{"formula": "amorphous In-Ga oxide (In:Ga = 1:5)", "case": "O atom (bonded to 3 Ga; 2.56 Å from the defect) at an O vacancy holding one H (charge -1; as H on metal; the missing O was bonded to 1 In and 2 Ga; nearest metals Ga at 1.6 Å, Ga at 2.0 Å, In at 2.2 Å, Ga at 3.3 Å and Ga at 3.3 Å)", "xc": "r2SCAN", "remark": "such values missed their lab check; a learned potential made the glass; metals trap two of the electrons, and in HSE06 such forms are almost never as stable as charge +1", "quadrupole coupling C_Q of ¹⁷O [MHz]": 4.89, "field-gradient asymmetry η": 0.29}
{"formula": "amorphous Ga-Zn-O with Ga:Zn = 2:1", "case": "O atom (bonded to 1 Ga and 3 Zn; 3.76 Å from the defect) at interstitial H (charge -1; as H on metal; nearest metals Ga at 1.5 Å, Ga at 3.3 Å, Zn at 3.3 Å, Ga at 3.3 Å and Ga at 3.4 Å)", "xc": "HSE06 on r2SCAN geometries", "remark": "such values missed their lab check; a learned potential made the glass; usually not the lowest form at this charge; includes a lasting rearrangement of the glass", "quadrupole coupling C_Q of ¹⁷O [MHz]": -2.01}
{"formula": "amorphous In-Ga-O with In:Ga = 3:1", "case": "O atom (bonded to 1 In and 2 Ga; 2.75 Å from the defect) at interstitial H (charge -1; as H on metal; nearest metals In at 1.8 Å, In at 2.3 Å, Ga at 2.4 Å, Ga at 2.6 Å and Ga at 2.9 Å)", "xc": "LAK on r2SCAN geometries", "remark": "such values missed their lab check; a learned potential made the glass; it may ionize in a larger cell; usually not the lowest form at this charge", "quadrupole coupling C_Q of ¹⁷O [MHz]": 4.65}
{"formula": "amorphous Ga2O3", "case": "O atom (bonded to 3 Ga; 3.91 Å from the defect) at interstitial H (charge -1; as a hydroxyl; nearest metals Ga at 2.5 Å, Ga at 2.5 Å, Ga at 2.8 Å, Ga at 2.9 Å and Ga at 3.1 Å)", "xc": "LAK on r2SCAN geometries", "remark": "such values missed their lab check; a learned potential made the glass; metals trap two of the electrons", "quadrupole coupling C_Q of ¹⁷O [MHz]": 3.61}
{"formula": "amorphous multicomponent oxide with In, Ga and Zn cations in a mole ratio of 1:4:1", "case": "O atom (bonded to 3 Ga at 1.84 to 2.13 Å), non-defective cell, melt-quench realization 8", "xc": "LAK on r2SCAN geometries", "remark": "such values missed their lab check; a learned potential made the glass", "quadrupole coupling C_Q of ¹⁷O [MHz]": 5.70}
{"formula": "amorphous multicomponent oxide with In, Ga and Zn cations in a mole ratio of 3:2:1", "case": "O atom (bonded to 3 In and 1 Ga; 3.57 Å from the defect) at an O vacancy (charge 0; the missing O was bonded to 3 In and 1 Ga; nearest metals Ga at 1.6 Å, In at 2.0 Å, In at 2.6 Å, In at 2.6 Å and In at 3.6 Å)", "xc": "HSE06 on r2SCAN geometries", "remark": "such values missed their lab check; a learned potential made the glass", "quadrupole coupling C_Q of ¹⁷O [MHz]": -2.46}
{"formula": "amorphous In-Ga-O with In:Ga = 1:1", "case": "O atom (bonded to 3 In and 1 Ga at 1.99 to 2.26 Å) (the higher in coupling of 2 such), non-defective cell, melt-quench realization 6", "xc": "LAK on r2SCAN geometries", "remark": "such values missed their lab check; a learned potential made the glass", "quadrupole coupling C_Q of ¹⁷O [MHz]": 1.33}
{"formula": "amorphous Ga-Zn-O with Ga:Zn = 1:5", "case": "O atom (bonded to 1 Ga and 2 Zn; 3.67 Å from the defect) at an O vacancy (charge +2; the missing O was bonded to 2 Ga and 1 Zn; nearest metals Ga at 1.9 Å, Zn at 2.2 Å, Zn at 3.3 Å, Zn at 3.5 Å and Zn at 3.5 Å)", "xc": "r2SCAN", "remark": "such values missed their lab check; a learned potential made the glass; includes a lasting rearrangement of the glass", "quadrupole coupling C_Q of ¹⁷O [MHz]": 5.35, "field-gradient asymmetry η": 0.17}
{"formula": "amorphous multicomponent oxide with In, Ga and Zn cations in a mole ratio of 1:3:6", "case": "O atom (bonded to 1 In and 3 Zn at 1.85 to 2.18 Å), non-defective cell, melt-quench realization 8", "xc": "r2SCAN with semicore states", "remark": "such values missed their lab check; a learned potential made the glass", "quadrupole coupling C_Q of ¹⁷O [MHz]": -1.60}
{"formula": "amorphous In-Zn-O with In:Zn = 1:2", "case": "O atom (bonded to 4 In; 2.70 Å from the defect) at interstitial H (charge -1; as H on metal; nearest metals Zn at 1.8 Å, In at 2.0 Å, Zn at 2.8 Å, Zn at 3.0 Å and In at 3.0 Å)", "xc": "HSE06 on r2SCAN geometries", "remark": "such values missed their lab check; a learned potential made the glass; usually not the lowest form at this charge; the sign means little, as η is near 1", "quadrupole coupling C_Q of ¹⁷O [MHz]": -1.95}
{"formula": "a-In2O3", "case": "O atom (neighbours In at 2.08 Å (which has 5 O), In at 2.20 Å (6 O), In at 2.29 Å (5 O), In at 2.45 Å (6 O); 2.32 Å from the defect) at an O vacancy (charge +2; the missing O was bonded to 4 In; nearest metals In at 2.5 Å, In at 2.5 Å, In at 2.5 Å, In at 2.7 Å and In at 3.5 Å)", "xc": "LAK on r2SCAN geometries", "remark": "such values missed their lab check; a learned potential made the glass", "quadrupole coupling C_Q of ¹⁷O [MHz]": 3.66, "field-gradient asymmetry η": 0.30}
{"formula": "amorphous Ga-Zn-O with Ga:Zn = 5:1", "case": "O atom (bonded to 3 Ga; 3.78 Å from the defect) at an O vacancy (charge +2; the missing O was bonded to 2 Ga and 1 Zn; nearest metals Ga at 2.0 Å, Ga at 2.1 Å, Zn at 2.5 Å, Ga at 3.6 Å and Zn at 3.7 Å)", "xc": "r2SCAN", "remark": "such values missed their lab check; a learned potential made the glass", "quadrupole coupling C_Q of ¹⁷O [MHz]": 5.93, "field-gradient asymmetry η": 0.44}
{"formula": "amorphous In-Ga-O with In:Ga = 2:1", "case": "O atom (bonded to 3 In; 2.75 Å from the defect) at an O vacancy holding two H (charge 0; as two H on metals; the missing O was bonded to 2 In and 1 Ga; nearest metals Ga at 1.9 Å, In at 2.0 Å, In at 2.1 Å, In at 3.4 Å and In at 3.8 Å)", "xc": "HSE06 on r2SCAN geometries", "remark": "such values missed their lab check; a learned potential made the glass; the structure isn't a minimum in HSE06; includes a lasting rearrangement of the glass", "quadrupole coupling C_Q of ¹⁷O [MHz]": 4.05}
{"formula": "amorphous multicomponent oxide with In, Ga and Zn cations in a mole ratio of 3:1:1", "case": "O atom (bonded to 2 In and 2 Zn; 3.75 Å from the defect) at an O vacancy (charge +2; the missing O was bonded to 2 In, 1 Ga and 1 Zn; nearest metals Zn at 2.3 Å, In at 2.5 Å, In at 2.7 Å, Ga at 2.9 Å and In at 3.1 Å)", "xc": "LAK on r2SCAN geometries", "remark": "such values missed their lab check; a learned potential made the glass", "quadrupole coupling C_Q of ¹⁷O [MHz]": 2.74}
{"formula": "amorphous In-Zn-O with In:Zn = 2:1", "case": "O atom (bonded to 2 In and 2 Zn; 3.42 Å from the defect) at an O vacancy holding one H (charge +1; as H on metal; the missing O was bonded to 3 In; nearest metals In at 2.0 Å, In at 2.3 Å, In at 2.4 Å, In at 3.1 Å and In at 3.2 Å)", "xc": "r2SCAN", "remark": "such values missed their lab check; a learned potential made the glass; the structure isn't a minimum in HSE06", "quadrupole coupling C_Q of ¹⁷O [MHz]": -1.90, "field-gradient asymmetry η": 0.82}
{"formula": "amorphous multicomponent oxide with In, Ga and Zn cations in a mole ratio of 5:1:3", "case": "O atom (bonded to 3 In; 3.80 Å from the defect) at an O vacancy with one H 3.0 Å away (charge -1; as H on metal; the missing O was bonded to 1 Ga and 2 Zn; the metals nearest to the vacant site are Ga at 1.6 Å, Zn at 1.7 Å, Zn at 2.0 Å, Zn at 3.0 Å and Zn at 3.2 Å)", "xc": "LAK on r2SCAN geometries", "remark": "such values missed their lab check; a learned potential made the glass; it may ionize in a larger cell; metals trap two of the electrons, and in HSE06 such forms are almost never as stable as charge +1", "quadrupole coupling C_Q of ¹⁷O [MHz]": 4.56}
{"formula": "amorphous In-Ga-O with In:Ga = 1:2", "case": "O atom (bonded to 2 In and 1 Ga; 2.58 Å from the defect) at an O vacancy (charge +2; the missing O was bonded to 2 In and 1 Ga; nearest metals In at 2.1 Å, Ga at 2.2 Å, In at 2.5 Å, In at 2.9 Å and In at 3.1 Å)", "xc": "HSE06 on r2SCAN geometries", "remark": "such values missed their lab check; a learned potential made the glass; includes a lasting rearrangement of the glass", "quadrupole coupling C_Q of ¹⁷O [MHz]": 4.86}
{"formula": "amorphous multicomponent oxide with In, Ga and Zn cations in a mole ratio of 1:2:1", "case": "O atom (bonded to 2 Ga and 2 Zn; 2.89 Å from the defect) at interstitial H (charge +1; as a hydroxyl; nearest metals Zn at 2.4 Å, Ga at 2.5 Å, In at 2.7 Å, Zn at 2.8 Å and Zn at 2.9 Å)", "xc": "r2SCAN", "remark": "such values missed their lab check; a learned potential made the glass", "quadrupole coupling C_Q of ¹⁷O [MHz]": 3.09, "field-gradient asymmetry η": 0.62}
{"formula": "amorphous In-Zn-O with In:Zn = 1:3", "case": "O atom (bonded to 1 In and 3 Zn; 2.73 Å from the defect) at an O vacancy holding two H (charge 0; as two H on metals; the missing O was bonded to 1 In and 3 Zn; nearest metals In at 2.0 Å, Zn at 2.1 Å, Zn at 2.1 Å, Zn at 2.3 Å and In at 3.3 Å)", "xc": "LAK on r2SCAN geometries", "remark": "such values missed their lab check; a learned potential made the glass", "quadrupole coupling C_Q of ¹⁷O [MHz]": -1.46}
{"formula": "amorphous Ga-Zn-O with Ga:Zn = 1:1", "case": "O atom (bonded to 2 Ga and 1 Zn at 1.85 to 1.95 Å) (the higher in coupling of 2 such), non-defective cell, melt-quench realization 8", "xc": "r2SCAN with semicore states", "remark": "such values missed their lab check; a learned potential made the glass", "quadrupole coupling C_Q of ¹⁷O [MHz]": 6.39}
{"formula": "amorphous In-Ga-Zn oxide (In:Ga:Zn = 10:1:1)", "case": "O atom (neighbours In at 2.09 Å (which has 4 O), In at 2.11 Å (6 O), In at 2.14 Å (5 O); 2.74 Å from the defect) at interstitial H (charge -1; as H on metal; nearest metals In at 1.7 Å, In at 2.0 Å, In at 3.1 Å, In at 3.5 Å and Ga at 3.7 Å)", "xc": "LAK on r2SCAN geometries", "remark": "such values missed their lab check; a learned potential made the glass; usually not the lowest form at this charge", "quadrupole coupling C_Q of ¹⁷O [MHz]": 3.39, "field-gradient asymmetry η": 0.50}
{"formula": "amorphous InGaZnO4 (cooled at 3 K/ps)", "case": "O atom (bonded to 1 In, 1 Ga and 1 Zn; to 1 In, 1 Ga and 2 Zn without the defect; 3.56 Å from the defect) at interstitial H (charge +1; as a hydroxyl; nearest metals Zn at 2.3 Å, Zn at 2.4 Å, Zn at 2.5 Å, Ga at 2.6 Å and In at 2.9 Å)", "xc": "r2SCAN", "remark": "such values missed their lab check; a learned potential made the glass; includes a lasting rearrangement of the glass", "quadrupole coupling C_Q of ¹⁷O [MHz]": 4.55, "field-gradient asymmetry η": 0.63}
{"formula": "amorphous multicomponent oxide with In, Ga and Zn cations in a mole ratio of 1:1:4", "case": "O atom (of a hydroxyl; neighbours Ga at 1.92 Å (which has 5 O), Zn at 2.00 Å (4 O), In at 2.35 Å (6 O); H at 1.008 Å; 1.01 Å from the defect) at interstitial H (charge +1; as a hydroxyl; nearest metals Zn at 2.4 Å, Ga at 2.4 Å, Zn at 2.6 Å, In at 2.7 Å and Ga at 2.8 Å)", "xc": "LAK on r2SCAN geometries", "remark": "such values missed their lab check; a learned potential made the glass; includes a lasting rearrangement of the glass; the sign means little, as η is near 1", "quadrupole coupling C_Q of ¹⁷O [MHz]": -4.31, "field-gradient asymmetry η": 0.84}
{"formula": "amorphous multicomponent oxide with In, Ga and Zn cations in a mole ratio of 2:3:1", "case": "O atom (bonded to 1 In and 2 Ga; to 2 In and 1 Ga without the defect; 3.57 Å from the defect) at an O vacancy (charge +2; the missing O was bonded to 1 In and 2 Ga; nearest metals In at 1.9 Å, Ga at 2.5 Å, Ga at 2.6 Å, Ga at 3.0 Å and Ga at 3.3 Å)", "xc": "r2SCAN", "remark": "such values missed their lab check; a learned potential made the glass", "quadrupole coupling C_Q of ¹⁷O [MHz]": 5.96, "field-gradient asymmetry η": 0.22}